{"formula": "Bi4Au3Lu3", "sg": "I-43d", "xc": "r2SCAN+rVV10", "compression modulus [GPa]": 84}
{"formula": "Y3LaO6", "sg": "Ia-3", "xc": "r²SCAN", "compression modulus [GPa]": 143}
{"formula": "Ga2MgO4", "sg": "Pnma", "xc": "r²SCAN", "compression modulus [GPa]": 195, "observed": "Ga2MgO4 (spinel, Fd-3m): bulk modulus 192 GPa (single crystal, 298 K, calculated from measured stiffnesses)"}
{"formula": "InGa3Sb4", "sg": "P-43m", "xc": "r2SCAN+rVV10", "compression modulus [GPa]": 53}
{"formula": "HfTiCuGa2Al3", "sg": "Pmm2", "xc": "PBEsol", "compression modulus [GPa]": 120}
{"formula": "ReWCaKO8", "sg": "I41/a", "xc": "r²SCAN", "compression modulus [GPa]": 42}
{"formula": "VTa3Sr4O12", "sg": "Im-3m", "xc": "r²SCAN", "compression modulus [GPa]": 177}
{"formula": "ScLiSb4O8", "sg": "P-4b2", "xc": "r2SCAN+rVV10", "compression modulus [GPa]": 51}
{"formula": "ZnBeSe2", "sg": "I-42d", "xc": "r2SCAN+rVV10", "compression modulus [GPa]": 74}
{"formula": "ZrI2", "sg": "P63/mmc", "xc": "r²SCAN", "compression modulus [GPa]": 20}
{"formula": "Mg2CuSe6", "sg": "Pbca", "xc": "r2SCAN+rVV10", "compression modulus [GPa]": 62}
{"formula": "ZnSb2", "sg": "P21/c", "xc": "r2SCAN+rVV10", "compression modulus [GPa]": 47}
{"formula": "IrHf2", "sg": "Fd-3m", "xc": "r²SCAN", "compression modulus [GPa]": 167}
{"formula": "V4CdO11", "sg": "C2/m", "xc": "r²SCAN", "compression modulus [GPa]": 90}
{"formula": "SrBa4Ge2N6", "sg": "Cc", "xc": "r²SCAN", "compression modulus [GPa]": 71}
{"formula": "Fe2Si3", "sg": "Pbcn", "case": "spin-unpolarized", "xc": "r²SCAN", "compression modulus [GPa]": 203}
{"formula": "Nb3Ta2Cs5O10F10", "sg": "I4/m", "xc": "r²SCAN", "compression modulus [GPa]": 59}
{"formula": "Ge4Te3Se", "sg": "R3m", "xc": "r2SCAN+rVV10", "compression modulus [GPa]": 29}
{"formula": "Si3N4", "sg": "P3", "xc": "r²SCAN", "compression modulus [GPa]": 241, "observed": "Si3N4 (phase not stated): bulk modulus 235 GPa (ceramic)"}
{"formula": "AuKH3", "sg": "Cmmm", "xc": "r2SCAN+rVV10", "compression modulus [GPa]": 20}
{"formula": "ZnSi6P2", "sg": "I41/amd", "xc": "r²SCAN", "compression modulus [GPa]": 94}
{"formula": "Al2CoNb5", "sg": "I4/mcm", "xc": "PBEsol", "compression modulus [GPa]": 171}
{"formula": "AlYCaO4", "sg": "I4mm", "xc": "r²SCAN", "compression modulus [GPa]": 180}
{"formula": "YGaAl", "sg": "P63/mmc", "xc": "r²SCAN", "compression modulus [GPa]": 71}